DFT results

crystal; space group; system; theory; result
Ni₂P; Fm3̄m; -; r2SCAN+rVV10; "electronic density of states near the Fermi level (within about 0.2 eV) 0.781 states/eV per atom; average band velocity magnitude at EF 4.664 10⁵ m/s; Drude plasma energy ħω_p averaged over directions 6.848 eV; orientationally averaged ρλ figure of merit 5.761 10⁻¹⁶ Ω m²"
WRuP₂; P6₃/mmc; -; DFT-LDA; electronic density of states near the Fermi level (within about 0.2 eV) 0.473 states/eV per atom
HfGa2Al; I4/mmm; on the lattice of TaGa2Al; HSE; "electronic density of states near the Fermi level (within about 0.2 eV) 0.226 states/eV per atom; average band velocity magnitude at EF 8.726 10⁵ m/s"
AgLaMgNa; F4̄3m; -; r2SCAN+rVV10; "electronic density of states near the Fermi level (within about 0.2 eV) 0.887 states/eV per atom; average band velocity magnitude at EF 3.509 10⁵ m/s"
AlZnCa; P4/nmm; -; r²SCAN; "electronic density of states near the Fermi level (within about 0.2 eV) 0.463 states/eV per atom; orientationally averaged ρλ figure of merit 15.29 10⁻¹⁶ Ω m²; ρλ figure of merit for basal-plane transport 11.45 10⁻¹⁶ Ω m²"
Ta2WAl; P4/mmm; -; GGA-PBEsol; "electronic density of states near the Fermi level (within about 0.2 eV) 0.541 states/eV per atom; average band velocity magnitude at EF 3.792 10⁵ m/s; modulus of rigidity (Hill average) 91.41 GPa; VRH Young's modulus 239.1 GPa; elastic stiffness constant C11 291.0 GPa; elastic stiffness constant C12 179.0 GPa"
Ti3Mn2Pd; P4/mmm; -; r2SCAN-L; electronic density of states near the Fermi level (within about 0.2 eV) 0.387 states/eV per atom
CuCo₃Ca₂; R3̄m; -; HSE; "electronic density of states near the Fermi level (within about 0.2 eV) 0.241 states/eV per atom; spin polarization ratio near the Fermi energy 22.36 %; highest spin magnetic moment among all atomic sites 1.904 Bohr magnetons"
Pd₂TiSc; P4/mmm; -; r2SCAN+rVV10; "electronic density of states near the Fermi level (within about 0.2 eV) 1.086 states/eV per atom; average band velocity magnitude at EF 3.451 10⁵ m/s"
Y4AsS3; I4/mmm; on the lattice of Y4SbS3; BEEF-vdW; electronic density of states near the Fermi level (within about 0.2 eV) 0.453 states/eV per atom
SnHg₄Se₅; I4/mmm; -; DFT-LDA; electronic density of states near the Fermi level (within about 0.2 eV) 0.340 states/eV per atom
NiAs-type TiAs; P63/mmc; -; HSE; "electronic density of states near the Fermi level (within about 0.2 eV) 0.576 states/eV per atom; average band velocity magnitude at EF 3.075 10⁵ m/s"
PbMo₃; Pm3̄n; -; N12; electronic density of states near the Fermi level (within about 0.2 eV) 0.659 states/eV per atom
Al₂HfSi; I4̄m2; -; TPSS; "electronic density of states near the Fermi level (within about 0.2 eV) 0.245 states/eV per atom; average band velocity magnitude at EF 5.183 10⁵ m/s"
Zr₂CdN; R3m; -; DFT-LDA; "electronic density of states near the Fermi level (within about 0.2 eV) 0.591 states/eV per atom; average band velocity magnitude at EF 3.407 10⁵ m/s"
Au3Ag2; Immm; -; r²SCAN; electronic density of states near the Fermi level (within about 0.2 eV) 0.252 states/eV per atom